Calculated properties

Compound; System; Theory; Ionization potential [eV]
RuNiCl₆; two-dimensional (2D) nanosheet, in-plane εxx = εyy = +0.5%; RPBE; 6.20